When substitutional Bi on the Se site (site 2 of 4) in ordered CdS$_{0.5}$Se$_{0.5}$ in Pm, no. 6 (sublattice concentration 1/8) is calculated with PBE, the lattice constant a is 7.047 Å, the lattice constant b is 4.253 Å, the lattice constant c is 15.12 Å, the mean distance from the doped site to its 4 nearest neighbours is 2.855 Å and the change in volume per atom is 1.764 %.
We ran GFN1-xTB (tight binding) on Zr$_2$SnPtS$_8$ in C2/m, no. 12 (remark: doubtful: it relaxed to a cell whose proportions differ from the given one's by over 8%) and found that its mean electron mass is 0.79 electron masses.
When neutral antisite Te on the Se sublattice in ordered ZnSe$_{0.5}$Te$_{0.5}$ in R3m, no. 160 (simulation box of 28 atoms) is calculated with PBE, the computed widest gap near the Fermi level is 0.680 eV and the computed gap between filled and empty levels is 0.680 eV. In the lab, undoped ZnSe0.5Te0.5 (alloy, F-43m) shows a band gap of 2.3 eV.
We ran LDA on MnNiAl2 in P4/mmm and found that its lattice constant a is 2.768 Å, its lattice constant c is 6.142 Å, its density is 5.913 g/cm³, its mean distance to the nearest neighbour is 2.470 Å and its shortest distance between two atoms is 2.451 Å.
When the (110) TiCo$_2$Al surface in P4/mmm, no. 123 (d$_{slab}$ = 4.1 Å) is calculated with PBEsol, the mean distance to the nearest neighbour is 2.394 Å, the distance between the film's outermost nuclei is 2.394 Å and the shortest distance between two atoms is 2.374 Å.
We ran PET-OMat-S (machine-learned potential) on a neutral vacancy on the N sublattice (next to 3 Hf and 3 Ta) in Hf$_2$TaNbN$_4$ in P3m1, no. 156 (vs. pure elements, 32 atoms/cell) and found that its defect formation energy is 2.89 eV.
When Nb$_8$N$_5$ in Cmmm, no. 65 is calculated with PBE, the lattice constant a is 6.129 Å, the lattice constant b is 8.781 Å and the lattice constant c is 6.162 Å.
We ran SevenNet-0 (machine-learned potential) on a neutral vacancy on the F sublattice in K$_3$CO$_3$F in R$\bar{3}$c, no. 167 (vs. pure elements, 32 atoms/cell) and found that its defect formation energy is 5.10 eV.
When the (110) surface of YAuPb in F-43m (7.1 Å film) is calculated with PBE, the density of states within about 0.2 eV of the Fermi level is 0.942 states/eV per atom.
When the (001) zirconium disulfide surface in P2$_1$/c, no. 14 (d$_{slab}$ = 15.6 Å) is calculated with HSE06@PBE, the electron affinity is 4.00 eV.
When Cs$_4$LiAgV$_2$O$_8$ in Cm, no. 8 is calculated with r2SCAN+rVV10 (remark: doubtful: it includes the strain energy of another functional's geometry), the energy of formation is -2.28 eV per atom.
When ordered RuGe$_{0.25}$Si$_{0.75}$ in R3, no. 146 is calculated with MACE-MPA-0 (machine-learned potential), the shear modulus (Hill average) is 107.2 GPa, the Young's modulus (Hill average) is 266.0 GPa, the elastic constant C11 is 341.4 GPa, the elastic constant C12 is 110.4 GPa, the elastic constant C13 is 73.20 GPa and the elastic constant C33 is 341.3 GPa.
We ran PBEsol on the (100) Sr$_2$FeO$_3$Cl surface in P4/nmm, no. 129 (d$_{slab}$ = 3.9 Å) (remark: not the ground state) and found that its surface energy is 0.69 J/m².
We ran r2SCAN on substitutional Te on the As site in icosahedral boron arsenide (B$_6$As) (sublattice concentration 1/4) and found that its computed widest gap near the Fermi level is 2.209 eV and its computed gap between filled and empty levels is 0.000 eV. In experiments on undoped B6As (R-3m), the band gap is 3.47 eV.
When MgZn4O5 in Cm is calculated with r2SCAN, the lattice constant a is 10.69 Å, the lattice constant b is 3.231 Å, the lattice constant c is 7.893 Å and the β of the conventional cell is 119.7 °.
When CsLaSi$_4$ in C222$_1$, no. 20 is calculated with PET-MAD-S 1.6 (machine-learned potential), the energy of formation is -0.16 eV per atom.
We ran PBE on In$_5$GaN$_6$ in Cm, no. 8 and found that its mean distance from N to its 4 nearest neighbours is 2.153 Å.
We ran LAK on Mg$_6$SnAs in Amm2, no. 38 and found that its density of states within about 0.4 eV of the Fermi level is 0.326 states/eV per atom.
When VMoAs2 in P-3m1 is calculated with PBE, the density of states within about 0.2 eV of the Fermi level is 0.595 states/eV per atom and the mean Fermi velocity is 3.154 10⁵ m/s.
When neutral antisite Nb on the Hf sublattice in HfNbCN in R3m, no. 160 (simulation box of 28 atoms) is calculated with r2SCAN, the density of states within about 0.4 eV of the Fermi level is 0.297 states/eV per atom.
We ran PBEsol on delafossite copper indium oxide in R$\bar{3}$m, no. 166 and found that its energy of formation is -1.15 eV per atom.
We ran HSE06@PBE on the (001) gamma-lithium aluminum oxide surface (d$_{slab}$ = 9.4 Å) and found that its computed smallest direct gap is 5.528 eV.
When the (11-20) surface of HfTiH4 in R-3m (8.2 Å film) is calculated with PET-MAD-S 1.6 (machine-learned potential), the surface energy is 1.79 J/m².
When a (110)-cut slab of mercury telluride (ca. 7 Å thick, outermost tellurium exchanged for selenium) is calculated with HSE06@PBE, the ionization potential is 5.80 eV.